r²SCAN molecular dynamics gives the recoil ejection of NH2 from the surface of GaN(10-10) with NH2 on all top-layer Ga sites and H on all top-layer N sites, one per site (kick along the outward normal to the group NH2 as a whole, which has 1 N-Ga bond to the surface and whose N lies 0.73 Å below the highest atom, 0.99 nm² cell at 0 K, one trajectory after a recoil of 4.192 eV) a normal component of the NH2 kinetic energy after 7.94 fs of 3.07 eV, a normal component of the NH2 kinetic energy after 16.9 fs of 1.78 eV, a normal component of the NH2 kinetic energy after 30.4 fs of 0.87 eV, a normal component of the NH2 kinetic energy after 48.4 fs of 0.51 eV, a normal component of the NH2 kinetic energy after 70.9 fs of 0.32 eV and a normal component of the NH2 kinetic energy after 97.9 fs of 0.24 eV.